Simulation summary

bare Ru(0001) surface versus a methylated amorphous SiO2 surface used to model SiOCH, with 2.8 Si-CH3 and 1.4 OH per nm², initial uptake of tricarbonyl(2,3-dimethylbutadiene)ruthenium after the inhibitor butanal (100 Pa; a full layer wherever it stays), precursor supplied at 10 Pa by transition-state theory on r²SCAN+rVV10 (no better than guessing on published processes) (remark: this method missed its lab check on sticking probabilities; first steps on ideal surfaces, not a film's selectivity; one patch of a glass that a learned potential made; the slab may have a lower form; this approach missed its lab check on selectivity; uptake on Ru(0001) may be too high; uptake on SiOCH may be too low) => log10 of the uptake selectivity for Ru(0001) over SiOCH (ratio of rates) at 150 °C -2.1
monoclinic Ni3Sn4 (C2/m), r2SCAN-optimized geometry with lattice parameters b < c < a by r²SCAN+SOC + Boltzmann transport with a constant relaxation time (remark: the same calculation in r2SCAN missed its lab check on Hall coefficients for a constant mean free path; so anisotropic that a polycrystal's value can lie far from the mean) => ordinary Hall effect (OHE) coefficient averaged over orientations at 295 K (weak field, negative for electrons) 3.06 ×10⁻¹⁰ m³/C
cubic iridium (Fm-3m), one helium atom captured by a single vacancy, He coordinated by 12 Ir by DFT-r2SCAN (remark: rough, from a coarse k-mesh) => V_rel -2.6 Å3
hydroxylated monoclinic HfO2(-111), with 2.3 terminal OH and 2.3 bridging OH per nm², band of the bend of OH bonded to two Hf (mixed with the bend of CH bonded to two C; the higher in wavenumber of 2 such; one mode per cell) at the reacting site after the step OH* + aniline → NHPh* + H2O, 1.3 nm² cell by DFT-PBEsol (remark: not checked against measurements; the product may have lower forms) => integrated IR absorption intensity per cell, polarised along the surface normal 3.1 km/mol
gaseous Al(CH2Ph)Cl2⁺, doublet, cation of: (benzyl)dichloroaluminium by ωB97X-D3(BJ) => zero-point energy 3.322 eV
an isolated pair of neutral P and S atoms, lowest electronic state found, relative to the separate atoms by scalar-relativistic PBE0 (remark: not checked against measurements) => energy relative to the separated atoms at R = 0.125 Å 11994.1 eV, energy relative to the separated atoms at R = 0.15 Å 8763.5 eV, energy relative to the separated atoms at R = 0.2 Å 5070.9 eV, energy relative to the separated atoms at R = 0.25 Å 3186.9 eV, energy relative to the separated atoms at R = 0.3 Å 2155.1 eV, energy relative to the separated atoms at R = 0.35 Å 1557.5 eV
splitting of chemisorbed CH3CH(O)CHN(CH2)CH2 into adsorbed CH3CHCHN(CH2)CH2 and an oxygen adatom on Si-terminated NiSi2(111) by rev-vdW-DF2 (remark: this method missed its lab check) => activation barrier relative to the adsorbed reactant 1.05 eV
a-Si2N2O, reaction Si-O + HBr → Si-Br + H-O of one molecule with one Si-O bond, single site chosen for a low-energy transition state: bond length 1.62 Å, Si under attack with 2 O and 2 N neighbors, departing O with 2 Si neighbors and a bond angle of 120° by PBE0-D3(BJ) on r²SCAN+rVV10 geometries (remark: not checked against measurements; a learned potential made the glass) => pre-reactive complex energy relative to the separated reactants (free molecule and empty glass) 0.23 eV
hydroxylated anatase TiO2(001), with 4.7 terminal OH per nm², adsorbed product of the step O-H* + ZnEt2 → O-ZnEt* + C2H6, coverage 0.78 per nm² by r²SCAN on r²SCAN+rVV10 geometries (remark: the real surface's full reconstruction is left out; the product may have lower forms) => vacuum level (VL) shift due to the adsorbate, referenced to the adsorbate-free surface -0.05 eV
amorphous mixed oxide of indium, gallium and zinc in the atomic proportions 10:1:1, In atom (with a share of the trapped electrons; neighbours O at 2.14, 2.16, 2.21 and 2.36 Å; nearest metal In at 2.69 Å; 2.25 Å from the defect) at an O vacancy holding one H (charge -1; as H on metal; the missing O was bonded to 3 In; nearest metals In at 2.1 Å, In at 2.2 Å, In at 2.3 Å, In at 2.6 Å and In at 3.6 Å) by HSE06 on r²SCAN geometries (remark: such values missed their lab check, which had only other elements; a learned potential made the glass; it may ionize in a larger cell; metals trap two of the electrons, and in HSE06 such forms are almost never as stable as charge +1; the sign means little, as η is near 1) => nuclear quadrupole interaction constant C_Q(¹¹⁵In) -271 MHz, quadrupolar asymmetry 0.91
OH/H2O-terminated GaN(0001) (3:1, one ligand on every top Ga) after OH-to-Cl exchange at 2.9 sites/nm², removal of one surface atom as GaCl3(g), 1.05 nm² slab cell by r²SCAN+rVV10 (remark: not checked against measurements; an upper bound; the polar slab has an unscreened field; the starting surface has a lower form) => removal energy of the most easily removed site found, with surface species providing any ligands 7.24 eV
the gas-phase oxidative addition Ru(acac)2(CO) + H2 → RuH2(acac)2(CO), acac: acetylacetonate by PBE0-D3(BJ)//ωB97X-D3(BJ) (remark: the same calculation in ωB97M-V missed its lab check on transition metals' reaction enthalpies; a species has a lower, rearranged form) => heat of reaction ΔH at 298 K 25.4 kJ mol⁻¹